With DFT (PBE), we obtain for a neutral vacant silicon site (Va_Si) (site 2 of 3) in ordered Ge0.25Si0.75O2 (No. 47) (36-atom simulation cell, with respect to the elemental phases) (remark: doubtful: it includes the strain energy of another functional's geometry) a ΔEf of 13.91 eV. With DFT (PBE), we obtain for a neutral vacant niobium site (Va_Nb) (next to 4 C and 2 N) in Nb2CN (No. 25) (32 atoms/cell) a mean outward relaxation of the nearest neighbours around the defect of 0.156 angstrom and a maximum change in position of a host atom of 0.194 angstrom. With DFT (PBE), we obtain for a chromium substitutional on molybdenum (Cr_Mo) in ordered Hf0.5Zr0.5Mo2 (No. 216) (with 25% chromium) a cell length a of 7.479 angstrom, a ⟨d⟩ from the doped site to its 6 NNs of 2.628 angstrom and an atomic volume change ΔΩ/Ω0 of -4.381 %. Calculations on BiSb2AsSeTe5 (No. 8) with PBE+D3(BJ) yield a formation energy per atom of -0.11 eV atom⁻¹.